{"compound": "Sr13Ir2(100) surface", "space_group": "P-1", "method": "DFT-r2SCAN", "electron work function [eV]": 2.51}
{"compound": "kesterite Cu2ZnSiTe4", "method": "DFT-HSE06", "calculated E_g (direct) [eV]": 1.44, "calculated band gap with SOC [eV]": 1.04, "measured": "Cu2ZnSiTe4 (stannite, I-42m): band gap = 1.47 eV (300 K, direct); Cu2ZnSiTe4 (tetragonal, I-42m): band gap = 1.47 eV"}
{"compound": "CuC4H4O4·H2O", "space_group": "Pmn21", "method": "r2SCAN+U+rVV10", "ΔH_f [eV per atom]": -0.77}
{"compound": "BaZnOTe", "space_group": "Cmcm", "method": "DFT-HSE06", "calculated E_g (direct) [eV]": 2.55, "calculated band gap with SOC [eV]": 2.21}
{"compound": "Nb4Au", "space_group": "R-3m", "method": "DFT-r2SCAN", "remark": "the magnetic order is undecided", "maximum on-site magnetic moment [μB]": 0.07, "volume magnetization μ_0M [T]": 0.05, "Fermi-level spin polarization magnitude [%]": 0.00, "min(E_non-FM) − E_FM [meV per magnetic atom]": 1}
{"compound": "Sc2CuSb4", "space_group": "P-4m2", "method": "r2SCAN+rVV10", "crystallographic density D_x [g/cm³]": 6.66, "E_hull (compound itself excluded from the hull) [meV/atom]": 59, "atomisation energy per atom [eV per atom]": 3.98, "DOS(E_F) [per eV per atom]": 0.37}
{"compound": "Sc3MnC4", "space_group": "Immm", "method": "DFT-r2SCAN", "ΔH_f [eV per atom]": -0.55}
{"compound": "GePN3", "space_group": "P2_1", "method": "DFT-HSE06", "calculated E_g (direct) [eV]": 5.52, "calculated band gap with SOC [eV]": 5.47, "crystallographic density D_x [g/cm³]": 4.04, "E_hull (compound itself excluded from the hull) [meV/atom]": 29}
{"compound": "La3NiIr2", "space_group": "Pnma", "method": "DFT-PBEsol", "net spin moment [μB/atom]": 0.00}
{"compound": "Cs2PbTe2", "space_group": "Ibam", "method": "DFT-r2SCAN", "ΔH_f [eV per atom]": -0.98}
{"compound": "Sr3TeO4I2", "space_group": "Amm2", "method": "DFT-HSE06", "calculated energy band gap [eV]": 4.25}
{"compound": "ordered Mg0.75Zn0.25Se", "space_group": "Pmn2_1", "method": "DFT-HSE06", "net spin moment [μB/atom]": 0.00}
{"compound": "SrSnS3", "space_group": "Pnma", "method": "DFT-HSE06", "calculated E_g (direct) [eV]": 1.93, "calculated band gap with SOC [eV]": 1.61}
{"compound": "Ga2AlAsSe3", "space_group": "P1", "method": "DFT-r2SCAN", "ΔH_f [eV per atom]": -0.69}
{"compound": "Hg3Cd8CrTe12(111) surface", "space_group": "P1", "method": "DFT-r2SCAN", "surface energy σ [J/m²]": 0.29}
{"compound": "WO3", "space_group": "P2_1/c", "method": "G0W0 with spin-orbit coupling", "calculated energy band gap [eV]": 3.24, "measured": "WO3 (monoclinic, P21/c): band gap = 2.79 eV (powder, sheet-like crystals with predominant {002} facets)"}